Simulation summary

1. β-Si3N4(0001) surface terminated with 6.0 NH2 and 6.0 NH per nm², band of the antisymmetric Si-N stretch of NH bonded to two Si (one mode per cell) at the reacting site after the step N-H* + Si(nPr)(OMe)3 → N-Si(nPr)(OMe)2* + MeOH, in-plane cell area of 1.5 nm²: r2SCAN+rVV10 (remark: such values missed their lab check in r2SCAN+rVV10; the product may have lower forms) harmonic frequency 978 cm⁻¹
2. GaN, manganese dopant on a gallium site paired with the beryllium interstitial, charge +2, Cs symmetry, local vibrational mode: the highest of 7: HSE06 at r2SCAN's lattice harmonic vibrational frequency 891 cm⁻¹
3. 4H-SiC, beryllium dopant on a silicon site, 4H polytype, charge -2, C3v symmetry, local vibrational mode: the 3rd highest of 3, mostly of atoms other than the defect's Be, 2-fold degenerate, in a phonon gap: HSE06 at r2SCAN's lattice (remark: its lab check passed, but had no case like this) harmonic vibrational frequency 664 cm⁻¹
4. H/Si(110) (H-capped everywhere but the reacting site), band of the umbrella of GeH3 bonded to Ge (2 modes per cell) at the reacting site after the step Ge2H6(g) → GeH3* + GeH3* (at two bonded surface atoms (bare Ge and bare Ge)), in-plane cell area of 1.3 nm²: GGA-PBEsol (remark: the product may have lower forms) harmonic vibrational frequency (intensity-weighted average) 728 cm⁻¹
5. Ge, substitutional antimony paired with the oxygen interstitial, at the measured lattice, charge +1, C1 symmetry, local vibrational mode: the 2nd highest of 2: RPBE ω_harm (64-site cell, 1 k-point) 429 cm⁻¹
6. (-111) facet of monoclinic HfO2 hydroxylated to 2.3 terminal and 2.3 bridging OH sites per nm², band of the umbrella of CH3 bonded to S (one mode per cell) at the reacting site after the step OH* + MeSO3H → O3SMe* + H2O, in-plane cell area of 1.3 nm²: r2SCAN+rVV10 (remark: such values missed their lab check in r2SCAN+rVV10; the product may have lower forms) harmonic frequency 1340 cm⁻¹
7. zinc-blende GaP (F-43m), vacancy of P next to interstitial H, charge -1, Cs symmetry, local vibrational mode: the 2nd highest of 3, a bend or wag of H across its bond to Ga: HSE06 at r2SCAN's lattice ω_harm (64-site cell, 1 k-point) 586 cm⁻¹
8. hydroxylated α-Al2O3(0001), with 15.3 bridging OH per nm², band of the antisymmetric Mo-Cl stretch of Cl bonded to Mo (2 modes per cell) at the reacting site before the step O-MoCl4* + H2O → O-MoCl3(OH)* + HCl (earlier: MoCl5 binds at O-H and loses Cl as HCl), 1.4 nm² cell: r2SCAN+rVV10 (remark: such values missed their lab check in r2SCAN+rVV10; less sure, as it couples to atoms that were held) harmonic vibrational frequency (intensity-weighted average) 381 cm⁻¹, harmonic wavenumber after deuteration (H → D) 382 cm⁻¹
9. cubic Y2O3, silicon dopant on an yttrium site paired with the hydrogen interstitial, charge 0, C3 symmetry, local vibrational mode: the 2nd highest of 4, a bend or wag of H across its bond to Si, 2-fold degenerate: PBEsol at r2SCAN's lattice (remark: the structure may be metastable in r2SCAN) harmonic vibrational frequency 844 cm⁻¹
10. bare Mo(110), band of the rock of CH3 bonded to Ga and Mo (the lower in wavenumber of 2 such; one mode per cell) at the reacting site after the step GaMe3 → GaMe2* + Me*, 1.1 nm² cell: r2SCAN+rVV10 (remark: such values missed their lab check in r2SCAN+rVV10; the product may have lower forms) harmonic frequency 577 cm⁻¹, harmonic wavenumber after deuteration (H → D) 447 cm⁻¹
11. bare Ir(111), band of the bend of OH bonded to two Ir (2 modes per cell) at the reacting site before the step OH* → O* + H* (earlier: OH is adsorbed alone), 1.0 nm² cell: r2SCAN+rVV10 (remark: such values missed their lab check in r2SCAN+rVV10) harmonic vibrational frequency (intensity-weighted average) 743 cm⁻¹, harmonic wavenumber after deuteration (H → D) 550 cm⁻¹
12. α-cristobalite SiO2(101) with a single-silanol density of 4.9 nm⁻², band of the torsion of OH bonded to Si (one mode per cell) at the reacting site before the step Hf-O-H* + AlMe3 → Hf-O-AlMe2* + CH4 (earlier: HfCl4 binds at O-H and loses Cl as HCl, then H2O replaces the grafted group's Cl with OH, releasing HCl (three times)), in-plane cell area of 1.6 nm²: r2SCAN+rVV10 (remark: such values missed their lab check in r2SCAN+rVV10) harmonic frequency 814 cm⁻¹